DFT-PBE gives the (001) Ag₃Au surface (space group Pmmn, no. 59) (14.9 Å film) (remark: doubtful: it includes the strain energy of another functional's geometry) a surface energy per unit area of 0.95 J/m2.